* B4C (Cm), interstitial Ag, with the pure elements as reservoirs: HSE06 (remark: a lower state may be missing; the guest may have taken a host atom's site; not checked against measurements) formation energy E_f of the defect with charge -2 for a Fermi level at the top of the valence band 14.26 eV, formation energy E_f of the defect with charge -3 for a Fermi level at the top of the valence band 17.46 eV
* bare (0001)-oriented cobalt surface, ordered monolayer of the phosphonic acid C6H6F9O3P (R-PO(OH)2 → RPO3H* + ½ H2, R = 1H,1H,2H,2H-perfluorohexyl): BEEF-vdW on rev-vdW-DF2 geometries (remark: this kind of calculation missed its lab check) surface coverage that minimizes the energy per molecule (out of 2.72, 3.17 and 3.81) 3.81 molecules/nm²
* orthorhombic Si2N2O (disilicon dinitride oxide) (Cmc21, orthorhombic), point defect Cr_Si, charge +1, spin 1/2, about C1 symmetry, nucleus: Si with 1 O at 1.61 Å and 3 N at 1.71 to 1.77 Å, 3.02 Å from the atom with the most spin: DD-PBE0 on HSE06 geometries (remark: the isotropic part lacks core polarization) isotropic hyperfine interaction with the ²⁹Si nucleus -26.6 MHz, b(²⁹Si) (A∥ = a + 2b) -2.17 MHz
* diamond cubic Si (Fd-3m), Au on Si's site next to Bi on Si's site, charge +1, spin 3/2, about C3v symmetry, nucleus: Bi with 3 Si at 2.62 Å and 1 Au at 2.75 Å, part of the defect, 2.75 Å from the atom with the most spin: PBEsol on HSE06 geometries (remark: the ground state is unsure; not a gapped ground state in this method) spin density integrated over the atom's Voronoi cell 0.155 electrons
* fluorine substituting for oxygen in amorphous gallium zinc oxide with Ga:Zn = 5:1, at an O site originally bonded to Ga at 1.84 Å, Ga at 1.92 Å, Ga at 1.96 Å: HISS (remark: a learned potential made the glass; not checked against measurements; one site in one model) Fermi level, counted upwards from the conduction band minimum, at which the ion takes two electrons and parts into a neutral O vacancy and a distant ion (charge +1) 0.03 eV
* Co substituting for Ru at the Σ9 (221)[1-10] symmetric tilt grain boundary in CsCl-type RuAl, one solute atom per 0.80 nm²: GGA-PBEsol (remark: not checked against measurements) segregation energy at the most stable site, relative to a substitutional site in bulk RuAl (negative = favorable segregation) 0.26 eV
* amorphous In-Ga-Zn oxide (In:Ga:Zn = 1:3:2), O atom (of those within 4 Å) whose 1s level changes most at an O vacancy (charge 0): r2SCAN ΔSCF (remark: not checked against measurements; a learned potential made the glass; some sites include a lasting rearrangement of the glass) site-averaged O 1s CLS (32 sites, site BE minus mean O BE in the defect-free film) 0.09 eV, O 1s core-level shift (CLS) from the mean O 1s BE of the defect-free film, minimum across 32 sites -0.82 eV, XPS binding-energy shift of O 1s from the oxygen average in the defect-free film (highest value among 32 sites) 0.90 eV, intersite spread in the chemical shift of the O 1s photoelectron binding energy (1σ, 32 sites) 0.42 eV, mean core-level binding-energy shift ΔEB of O 1s (10 sites bonded to 2 Ga and 1 Zn, zero at the O average of the defect-free film) 0.01 eV, mean core-level binding-energy shift ΔEB of O 1s (5 sites bonded to 1 Ga and 3 Zn, zero at the O average of the defect-free film) -0.22 eV
* oxygen interstitial (O_i) in amorphous Ga-Zn oxide with Ga:Zn = 2:1, at a site where it rests at charge 0 as a peroxide ion, with O bonded to Ga at 1.95 Å, Zn at 2.03 Å, Ga at 2.03 Å, and O bonded to Ga at 1.99 Å, Zn at 2.22 Å: r²SCAN (remark: a learned potential made the glass; not checked against measurements, and a related check on crystals missed; one site in one model; includes a lasting rearrangement of the glass) (2-/0) thermodynamic transition level above the valence band edge 0.45 eV
* Mo(110) carrying one adatom, added Mo atom (originally bonded to 4 Mo) carrying 3 CO, 1.75 nm² cell: r2SCAN+rVV10 (remark: a state may be metastable; a structure isn't fully relaxed) d_min(Mo–surface) 2.68 Å, no. of Mo-surface bonds left 3
* Mg_Zn + Mg_Zn defect pair at the 180° domain wall parallel to (21-30) in hexagonal wurtzite ZnO, an IDB* with a kink every 2½ cells, whose step moves those kinks, charge 0, defect at (0.333, 0.667, 0) and (-0.667, -0.333, 0) of the non-polar parent's cell, one defect per 89 Å² of wall: r2SCAN+rVV10 (remark: not checked against measurements) E_bind (defect–wall, positive when attractive) 0.032 eV, absolute value of the defect energy difference between the two domains 0.000 eV
* amorphous Ga2O3 (a-Ga2O3), O atom (of those within 4 Å) whose 1s level changes most at an O vacancy (charge +2): LAK ΔSCF on r2SCAN geometries (remark: not checked against measurements; a learned potential made the glass; without the cell's charged background, about 0.2 eV higher per unit of positive charge; some sites aren't minima in HSE06; some sites include a lasting rearrangement of the glass) site-averaged O 1s CLS (39 sites, site BE minus mean O BE in the defect-free film) 0.35 eV, O 1s core-level shift (CLS) from the mean O 1s BE of the defect-free film, minimum across 39 sites -1.13 eV, XPS binding-energy shift of O 1s from the oxygen average in the defect-free film (highest value among 39 sites) 1.15 eV, mean shift in O 1s core-electron binding energy (ΔCEBE) across the 34 sites whose first coordination shell is 3 Ga, measured from the O average in the defect-free film 0.43 eV, mean shift in O 1s core-electron binding energy (ΔCEBE) across the 3 sites whose first coordination shell is 4 Ga, measured from the O average in the defect-free film 0.35 eV
* a 2-atom Al cluster on β-Si3N4(10-10) with 4.5 NH2 and 4.5 NH per nm², lowest form found, unreacted with the surface: GGA-PBEsol (remark: the same calculation in r2SCAN+rVV10 missed its lab check; may include a change of the surface itself) average adatom–adatom binding energy per atom of the cluster, isolated-adatom reference (positive = attractive) 0.52 eV, detachment energy of one atom to an isolated adatom 1.05 eV
* diamond (carbon), Mg_C-C_i complex, charge -1, spin 1/2, about Cs symmetry, nucleus: C with 4 C at 1.46 to 1.59 Å, 2.22 Å from the atom with the most spin, mean of 2 alike: PBEsol on HSE06 geometries ¹³C isotropic hyperfine parameter a_iso 63.9 MHz, ¹³C anisotropic hyperfine parameter b (A∥ = a + 2b) 5.50 MHz, spin density integrated over the atom's Voronoi cell 0.042 electrons
* cubic BN (boron nitride) (F-43m, cubic), Si_B-v_N complex, charge 0, spin 1, about C3v symmetry, nucleus: B with 4 N at 1.55 to 1.57 Å, 4.22 Å from the atom with the most spin, mean of 6 alike: HSE06 ¹¹B quadrupolar coupling constant CQ -0.08 MHz, spin density integrated over the atom's Voronoi cell 0.014 electrons, s-projected spin magnetization within the atom's PAW sphere 0.003 electrons, p contribution to the site's PAW-sphere spin magnetisation 0.009 electrons
* clean m-ZrO2(-111), C atom (bonded to 3 H and C; one of 2 alike) of intact adsorbed iPrOH, coverage 0.75 per nm²: HSE06 ΔSCF on r2SCAN+rVV10 geometries (remark: not checked against measurements) carbon 1s binding-energy shift relative to gas-phase (CH3)2CHOH C bonded to 3 H and C, averaged over 2 such atoms -0.36 eV
* conversion of adsorbed Ru(acac)2(CO)2 into adsorbed Ru(CH3C(O)CHC(CH2)O)(acac)(CO)2 plus adsorbed H on Ru(10-15) covered beforehand with 5.9 Si per nm², 1.69 nm² cell, acac: acetylacetonate: harmonic transition-state theory on optB88-vdW//rev-vdW-DF2 (remark: the same calculation in rev-vdW-DF2 missed its lab check on clean surfaces' barriers; may be too fast, as any rise to the separated fragments isn't counted) log10(kf/s⁻¹) at 200 °C 8.2, log10(kf/s⁻¹) at 300 °C 8.8, log10(kf/s⁻¹) at 400 °C 9.3, log10 of the reaction probability per incident gas molecule at 300 °C 0.0
* MoO2Br2* → MoOBr2* + O* over Si-terminated tetragonal MoSi2(112) in the presence of 4.0 N(CH3)2 per nm², 1.24 nm² cell: rev-vdW-DF2 (remark: the surface itself rearranges) stretched Mo-O bond length in the TS geometry (bond breaking) 2.45 Å, imaginary frequency of the transition state (magnitude, rigid slab) 181 cm-1, net Bader charge of the adsorbate at the transition state -3.07 e, ZPE correction to the forward barrier -0.02 eV
* rearranged form of bare C54-TiSi2(001), after adsorbing 11.5 S per nm², 1.57 nm² cell: rev-vdW-DF2//r2SCAN+rVV10 (remark: a rebuilt layer, which a real surface needn't reach) WF 5.07 eV, work function change relative to the unmodified surface 0.48 eV
* cubic PtAl2 (platinum dialuminide) (Fm-3m, cubic), unsupported Ø 1.05 nm nanowire with [110] axial orientation, made, 21 atoms per repeat, as Al14Pt7: RPBE on rescaled r2SCAN geometries (remark: not checked against measurements; partly reconstructed from the ideal cut) formation energy per atom relative to the parent bulk crystal at 0 K 0.499 eV per atom, excess energy normalized by the nominal surface area at 0 K 1.19 J m⁻²
* wurtzite AlN (P63mc), Mg on Al's site next to O on N's site, charge +1, spin 1/2, about Cs symmetry, nucleus: Al with 4 N at 1.89 Å, 2.89 Å from the atom with the most spin: PBEsol on HSE06 geometries quadrupole coupling constant CQ(²⁷Al) 1.29 MHz, spin density integrated over the atom's Voronoi cell -0.002 electrons
* hexacoordinate site on the (01-12) face of GaF3, reaction Ga* + F* + C2H6(g) → Ga(C2H5)* + HF(g) at a top Ga atom (originally bonded to 6 F), 2.01 nm² cell: RPBE//r2SCAN+rVV10 (remark: not checked against measurements; a state may be metastable) ligand uptake energy (negative = exothermic) 0.98 eV
* P42/nmc tetragonal HfO2, Sc on 6.25% of cation sites, compensating O vacancies on 1.56% of O sites, clamped to the polar phase's (001) plane at 0% biaxial strain, in its own lowest orientation, one quasi-random Hf30Sc2O63 cell: GGA-PBEsol (remark: the same calculation in r2SCAN+rVV10 missed its lab check; the tetragonal cell is distorted, and is tetragonal only on average) ΔE vs. polar Pca21 film 50.5 meV per formula unit
* monoclinic hafnium dioxide, La_Hf-W_Hf complex, charge -1, spin 1, about C1 symmetry, nucleus: O with 2 Hf at 2.05 to 2.09 Å and 1 W at 2.08 Å, 2.08 Å from the atom with the most spin: HSE06 p contribution to the site's PAW-sphere spin magnetisation 0.021 electrons
* HfZrO4 (hafnium zirconate) (Pc, monoclinic), C_O-Ti_Hf complex, polar orthorhombic phase, Hf and Zr in alternate (001) planes, charge +1, spin 1/2, on the O site with 2 Hf and 1 Zr at a mean 2.11 Å, about C1 symmetry, nucleus: Ti with 6 O at 1.96 to 2.33 Å and 1 C at 2.02 Å, part of the defect, 2.02 Å from the atom with the most spin: PBEsol on HSE06 geometries (remark: not checked against measurements; this charge is never the stable one) quadrupole coupling constant eQV_zz/h for titanium-47 -52.1 MHz
* amorphous indium gallium zinc oxide with an atomic ratio of In:Ga:Zn = 1:1:2, O atom (bonded to 2 In, 1 Ga and 1 Zn; 3.22 Å from the defect) at an O vacancy (charge +2; the missing O was bonded to 1 Ga and 3 Zn; nearest metals Zn at 1.7 Å, Zn at 2.4 Å, Ga at 2.4 Å, Zn at 3.0 Å and Ga at 3.3 Å): HSE06 on r2SCAN geometries (remark: such values missed their lab check; a learned potential made the glass; includes a lasting rearrangement of the glass; the sign means little, as η is near 1) ¹⁷O quadrupole coupling C_Q (eQV_zz/h) 1.94 MHz
* asymmetric-dimer Si0.5Ge0.5(100)-p(2×2) dosed from the pristine state to 9.8 adsorbed Cl per nm², reaction 1/2 Cl2(g) → Cl(surface), 1.23 nm² cell: RPBE//r2SCAN+rVV10 (remark: r2SCAN+rVV10 missed its lab check on metals; a rebuilt layer, which a real surface needn't reach; one random arrangement of the alloy) mean energy of reaction for building up this coverage from zero -1.72 eV, average ΔE of reaction over the coverage range from 8.2 per nm² to the present coverage -1.13 eV
* hexagonal La2O3 (P-3m1), Si on La's site next to Y on La's site, charge 0, spin 1/2, about Cs symmetry, nucleus: La with 7 O at 2.35 to 2.75 Å, 6.64 Å from the atom with the most spin, mean of 2 alike: DD-PBE0 on HSE06 geometries (remark: this charge is never the stable one; the isotropic part lacks core polarization) ¹³⁹La isotropic hyperfine coupling constant 13.7 MHz, axial component T of the ¹³⁹La A-tensor (A∥ = a_iso + 2T) -0.23 MHz
* a free-standing (100) film of 6 cation layers cut from polar orthorhombic (Pca21) HfO2, polar axis c, 1×2 cell, bare, doped with 1 Ce for Hf per 51 Å² cell, dopants in the second cation layer: LDA on r2SCAN+rVV10 geometries (remark: not checked against measurements) solution energy per Ce, taking up fluorite CeO2 and giving off monoclinic HfO2 0.459 eV per Ce, E_vac offset change vs. undoped film (dopant-side face − far face) -0.10 eV
* parallel bilayer of Bi2Te3 in AbCaB AbCaB stacking, sites lettered from the bottom, anions in capitals: HSE06 on r2SCAN+rVV10 geometries (remark: not checked against measurements) computed VBM–CBM gap 1.2 eV
* amorphous HfO2 on amorphous Al2O3, O vacancy (charge +2; 4.2 Å into the amorphous Al2O3 from the interface; nearest its centre are Al at 1.9 Å, O at 2.0 Å and O at 2.1 Å) in a stack: PBEsol on HSE06 geometries (remark: atoms' shifts narrowly missed their lab check; one small model of the interface; includes a wider rearrangement of the stack) initial-state Al 2p BE with the defect minus that without it, for one atom 3.2 Å from the defect center 0.40 eV, initial-state O 1s BE with the defect minus that without it, for one atom 3.2 Å from the defect center 0.17 eV, change in O 1s binding energy on introducing the defect (initial-state model, single atom, lower in value of 2 kinds of site 3.4 Å from the defect centre) -0.21 eV, defect-induced initial-state O 1s binding-energy shift for one atom 3.4 Å from the defect center (higher-valued of 2 site types at that distance) 0.65 eV, initial-state Al 2p BE with the defect minus that without it, for one atom 3.5 Å from the defect center 0.33 eV
* zinc-blende aluminium phosphide, point defect Zr_Al, charge +1: PBEsol (partly with r2SCAN force constants) + T-matrix (remark: not checked against measurements; the defect's scattering is probably a little low; a charged defect's resonance can depend on the cell's size; from a small supercell, whose images affect the defect strongly) lowest phonon resonance frequency (sharp or broad resonance) in the scattering phase shifts 2.3 THz
* Cu3Sn (Pmmn), D0a structure, axes b < c < a, in shear on (010) along [100], other stresses relaxed: GGA-PBEsol true stress in shear at 19.2% strain 5.59 GPa, true stress in shear at 21% strain 5.33 GPa